According to HSE06 ΔSCF on r2SCAN+rVV10 geometries, a Cl atom (bonded to W; one of 4 alike) of intact adsorbed WOCl4 on amorphous Al₂O₃ surface at a coverage of 7.2 OH per nm² (surface coverage 0.90 nm⁻²) (remark: its lab check passed, but had no case like this; one small patch, and a learned potential made the glass; the surface is metastable, as it has a lower form; a bond of the surface opens) has a core-level Cl 2p3/2 binding energy (from the vacuum level of the adsorbate-free surface, calibrated to one measured line) of 204.21 eV. At the PBEsol ΔSCF on r2SCAN+rVV10 geometries level, a Cl atom (bonded to Si of the surface) of reacted BCl3 (split into CH3BCl2 (with CH3 from the slab, with no bond to the surface) and Cl (on Si)) on TMS-functionalized α-cristobalite SiO₂(101) with 2.4 O-TMS and 2.4 OH per nm² (surface coverage 0.61 nm⁻²) (remark: its lab check passed, but had no case like this; one of several forms of this termination; other products may be lower) shows a core-level Cl 2p3/2 binding energy (from the vacuum level of the adsorbate-free surface, calibrated to one measured line) of 204.39 eV. According to r2SCAN ΔSCF on r2SCAN+rVV10 geometries, a Cl atom (in Cl5Si2; bonded to Si; Cl-Si 2.09 Å) of reacted Si2Cl6 (split into Cl5Si2 (on Si) and Cl (on Si)) on bare Si(100) slab with p(2×2) dimer buckling (surface coverage 0.85 nm⁻²) (remark: its lab check passed, but had no case like this; other products may be lower) has a core-level Cl 2p3/2 binding energy (from the vacuum level of the adsorbate-free surface, calibrated to one measured line) of 205.19 eV. At the r2SCAN ΔSCF on r2SCAN+rVV10 geometries level, a Cl atom (in Cl3Hf; bonded to Hf) of reacted HfCl4 (split into Cl3Hf (on Hf and O) and Cl (on Hf)) on OH-terminated m-HfO₂(-111) (terminal OH: 2.3 nm⁻², bridging OH: 2.3 nm⁻²) (surface coverage 0.76 nm⁻²) (remark: its lab check passed, but had no case like this; other products may be lower) shows a core-level Cl 2p3/2 binding energy (from the vacuum level of the adsorbate-free surface, calibrated to one measured line) of 203.38 eV. According to PBEsol ΔSCF on r2SCAN+rVV10 geometries, a Cl atom (bonded to In, and to Ru of the surface; one of 2 alike) of intact adsorbed InCl3 on (0001) face of ruthenium with 25% of its hcp hollows filled by oxygen in a 2×2 superstructure (surface coverage 0.99 nm⁻²) (remark: its lab check passed, but had no case like this; partly dissociated, with a bond stretched by over 18%; at best metastable, as a reacted form is lower) has a core-level Cl 2p3/2 binding energy (from the Fermi level, calibrated to one measured line) of 197.62 eV. At the RPBE ΔSCF on r2SCAN+rVV10 geometries level, a Cl atom (in ClW; bonded to W) of reacted WCl5 (split into ClW (on Mo) and 4 × Cl (on Mo)) on clean Mo(110) (surface coverage 0.89 nm⁻²) (remark: its lab check passed, but had no case like this; other products may be lower; a charge-transfer final state, so the main line may lie higher) shows a core-level Cl 2p3/2 binding energy (from the Fermi level, calibrated to one measured line) of 198.41 eV.